compound; case; functional; remark; computed Δ(E_C − E_V) on doping for the host-like band edges [eV]
H-substituted rutile GeO2 (P42/mnm) ([H] = 2.2×10²¹ cm⁻³, 3.12% of O sites); periodic neutral impurities, r2SCAN lattice of the undoped host, spin-orbit coupling neglected; HSE06 on r2SCAN geometries; "this method missed its lab check; dopant states pin the Fermi level, so the carrier count is an estimate"; 0.331
Zn2SnO4 (P4122) doped with Si on 3.12% of the Zn sites (7.7×10²⁰ cm⁻³); neutral dopant in a periodic supercell, site coordinated by 4 O, undoped r2SCAN lattice parameters, site symmetry 2, without SOC; r2SCAN; "the same calculation in HSE06 missed its lab check; another form is close in energy, and other methods may prefer it"; -0.100
GaN (P63mc) with Y on 6.25% of the Ga sites (2.7×10²¹ cm⁻³); periodic array of neutral dopants, at the undoped r2SCAN lattice, no spin-orbit coupling; LAK on r2SCAN geometries; the same calculation in HSE06 missed its lab check; 0.150
β-Ga2O3 (C2/m) with Re on 4.17% of the Ga sites (1.6×10²¹ cm⁻³); periodic array of neutral dopants, site beside 6 O, at the undoped r2SCAN lattice, site symmetry m, no spin-orbit coupling; TASK on r2SCAN geometries; "the same calculation in HSE06 missed its lab check; dopant states pin the Fermi level, so the carrier count is an estimate"; 0.087
Mo-substituted rutile GeO2 (P42/mnm) ([Mo] = 1.5×10²¹ cm⁻³, 4.17% of Ge sites); periodic neutral impurities, r2SCAN lattice of the undoped host, spin-orbit coupling neglected; r2SCAN; "not checked against measurements; other states lie between the host-like edges"; 0.215
Zn-doped AlP (F-43m, 3.8×10²⁰ cm⁻³, 1.56% of Al sites substituted); periodic neutral impurities, r2SCAN lattice of the undoped host, spin-orbit coupling neglected; LAK on r2SCAN geometries; the same calculation in HSE06 missed its lab check; -0.070
γ-InSe:Zn (R3m) with 2% of In replaced by Zn (3.4 × 10^20 cm^-3); bulk, neutral dopants in a periodic supercell, site with 3 Se and 1 In neighbors below the layer midplane (along z), pristine r2SCAN+rVV10 lattice constants, 3m site symmetry, SOC neglected; TASK on r2SCAN+rVV10 geometries; "the same calculation in HSE06 missed its lab check; another form is close in energy, and other methods may prefer it"; -0.037
indium-doped 4H-SiC (P6_3mc) with [In_C] = 3.8×10²⁰ cm⁻³ (0.781% of that sublattice); neutral dopant in a periodic supercell, hexagonal site with 4 Si neighbors, undoped r2SCAN lattice parameters, 3m site symmetry, without SOC; r2SCAN; "not checked against measurements; another form is close in energy, and other methods may prefer it"; 0.043
Sc-doped InSb (F-43m, 4.5×10²⁰ cm⁻³, 3.12% of In sites substituted); regular array of uncharged dopant atoms, r2SCAN+rVV10-optimized cell of the undoped host, spin-orbit effects omitted; LAK on r2SCAN geometries; the same calculation in HSE06 missed its lab check; 0.158
hexagonal ZnO (P63mc) with V substituting for 6.25% of the Zn atoms (2.6×10²¹ cm⁻³); periodic neutral impurities, r2SCAN lattice of the undoped host, spin-orbit coupling neglected; r2SCAN; the same calculation in HSE06 missed its lab check; 0.031
Na-doped ZnSe (F-43m, 3.4×10²⁰ cm⁻³, 1.56% of Zn sites substituted); periodic neutral impurities, r2SCAN lattice of the undoped host, spin-orbit coupling neglected; r2SCAN; the same calculation in HSE06 missed its lab check; -0.001
hexagonal GaN (P63mc) with Hf substituting for 2.78% of the Ga atoms (1.2×10²¹ cm⁻³); periodic neutral impurities, r2SCAN lattice of the undoped host, spin-orbit coupling neglected; r2SCAN; the same calculation in HSE06 missed its lab check; 0.053
heavily silicon-doped BP (F-43m, 2.7×10²¹ dopant atoms/cm³ on 6.25% of the phosphorus sites); periodic neutral impurities, r2SCAN lattice of the undoped host, spin-orbit coupling neglected; r2SCAN; the same calculation in HSE06 missed its lab check; -0.130
crystalline Si3Ge (P-4m2) with 3.8×10²⁰ cm⁻³ of Te impurities at 3.12% Ge-site occupancy; ordered alloy, neutral dopants in a periodic supercell, undoped r2SCAN lattice parameters, without SOC; LAK on r2SCAN geometries; the same calculation in HSE06 missed its lab check; -0.244
heavily selenium-doped 3C-SiC (F-43m, doping concentration 3.0×10²¹ cm⁻³, 6.25% C-site substitution); periodic neutral impurities, r2SCAN lattice of the undoped host, spin-orbit coupling neglected; HSE06 on r2SCAN geometries; this method missed its lab check; -0.313
Sc-doped In2O3 (Ia-3, 4.8×10²⁰ cm⁻³, 1.56% of In sites substituted); neutral dopant in a periodic supercell, site coordinated by 6 O, undoped r2SCAN lattice parameters, site symmetry 2, without SOC; r2SCAN; "the same calculation in HSE06 missed its lab check; another form is close in energy, and other methods may prefer it"; 0.048
wurtzite CdSe (P63mc) with In on 2.78% of the Cd sites (4.9×10²⁰ cm⁻³); periodic array of neutral dopants, at the undoped r2SCAN+rVV10 lattice, no spin-orbit coupling; r2SCAN; the same calculation in HSE06 missed its lab check; -0.069
heavily tellurium-doped AlP (F-43m, 1.5×10²¹ dopant atoms/cm³ on 6.25% of the phosphorus sites); periodic neutral impurities, r2SCAN lattice of the undoped host, spin-orbit coupling neglected; LAK on r2SCAN geometries; the same calculation in HSE06 missed its lab check; -0.045
Si-doped BAs (F-43m, 5.7×10²⁰ cm⁻³, 1.56% of As sites substituted); periodic neutral impurities, r2SCAN lattice of the undoped host, spin-orbit coupling neglected; LAK on r2SCAN geometries; the same calculation in HSE06 missed its lab check; -0.041
HfS2 (P-3m1) with 11.1% Ta substitution for Hf (1.7×10²¹ cm⁻³); bulk layered structure, periodically repeated neutral impurities, r2SCAN+rVV10 lattice of the pure host, spin-orbit coupling not included; LAK on r2SCAN+rVV10 geometries; the same calculation in HSE06 missed its lab check; -0.199
diamond (Fd-3m) with As on 3.12% of the C sites (5.5×10²¹ cm⁻³); periodic array of neutral dopants, at the undoped r2SCAN lattice, no spin-orbit coupling; TASK on r2SCAN geometries; the same calculation in HSE06 missed its lab check; -0.349
Sb-doped InP (F-43m, 6.1×10²⁰ cm⁻³, 3.12% of P sites substituted); regular array of uncharged dopant atoms, r2SCAN+rVV10-optimized cell of the undoped host, spin-orbit effects omitted; LAK on r2SCAN geometries; the same calculation in HSE06 missed its lab check; -0.052
GaP (F-43m) with Sn on 3.12% of the Ga sites (7.7×10²⁰ cm⁻³); periodic array of neutral dopants, at the undoped r2SCAN lattice, no spin-orbit coupling; LAK on r2SCAN geometries; the same calculation in HSE06 missed its lab check; -0.037
Ge-doped AlAs (F-43m, 3.4×10²⁰ cm⁻³, 1.56% of Al sites substituted); periodic neutral impurities, r2SCAN lattice of the undoped host, spin-orbit coupling neglected; TASK on r2SCAN geometries; "not checked against measurements; other states lie between the host-like edges"; -0.006
2H-MoTe2 (P63/mmc) with Br on 1.56% of the Te sites (4.1×10²⁰ cm⁻³); bulk layered crystal, periodic array of neutral dopants, at the undoped r2SCAN+rVV10 lattice, site symmetry 3m, no spin-orbit coupling; LAK on r2SCAN+rVV10 geometries; "the same calculation in HSE06 missed its lab check; another form is close in energy, and other methods may prefer it"; -0.019
heavily germanium-doped AlP (F-43m, 1.5×10²¹ dopant atoms/cm³ on 6.25% of the aluminum sites); periodic neutral impurities, r2SCAN lattice of the undoped host, spin-orbit coupling neglected; HSE06 on r2SCAN geometries; this method missed its lab check; -0.026
hexagonal ZnO (P63mc) with As substituting for 6.25% of the Zn atoms (2.6×10²¹ cm⁻³); periodic charge-neutral dopants, lattice of the undoped crystal from r2SCAN, site point group m, no spin-orbit coupling; HSE06 on r2SCAN geometries; this method missed its lab check; 0.274
crystalline InAlP2 (P-4m2) with 6.8×10²⁰ cm⁻³ of Si impurities at 6.25% Al-site occupancy; ordered alloy, neutral dopants in a periodic supercell, undoped r2SCAN lattice parameters, without SOC; TASK on r2SCAN geometries; "the same calculation in HSE06 missed its lab check; the band edge that is followed isn't the host's outermost in this method"; -0.051
Si3Ge (P-4m2) with As on 1.04% of the Si sites (3.8×10²⁰ cm⁻³); ordered alloy, periodic array of neutral dopants, site beside 2 Si and 2 Ge, at the undoped r2SCAN lattice, site symmetry mm2, no spin-orbit coupling; LAK on r2SCAN geometries; "the same calculation in HSE06 missed its lab check; another form is close in energy, and other methods may prefer it"; -0.006
As-doped InSb (F-43m, 4.5×10²⁰ cm⁻³, 3.12% of Sb sites substituted); regular array of uncharged dopant atoms, r2SCAN+rVV10-optimized cell of the undoped host, spin-orbit effects omitted; r2SCAN; the same calculation in HSE06 missed its lab check; -0.067
O-doped SiGe (F-43m, 7.3×10²⁰ cm⁻³, 3.12% of Si sites substituted); chemically ordered alloy, ordered neutral dopants, lattice constants fixed at pristine r2SCAN values, dopant site symmetry 3m, SOC neglected; TASK on r2SCAN geometries; "not checked against measurements; another form is close in energy, and other methods may prefer it; other states lie between the host-like edges"; 0.217
GaSb (F-43m) with Ge on 1.56% of the Sb sites (2.7×10²⁰ cm⁻³); periodic array of neutral dopants, at the undoped r2SCAN+rVV10 lattice, no spin-orbit coupling; r2SCAN; the same calculation in HSE06 missed its lab check; -0.019